cubic HfZr₃C₄ (Pm-3m)
functional: LDA
remark: doubtful: it includes the strain energy of another functional's geometry
enthalpy of mixing ΔH_mix from the Fm-3m end members ZrC and HfC: 4.667 meV per atom

cubic Hf₃ZrC₄ (Pm-3m)
functional: vdW-DF-cx
remark: doubtful: it includes the strain energy of another functional's geometry
enthalpy of mixing ΔH_mix from the Fm-3m end members ZrC and HfC: 2.193 meV per atom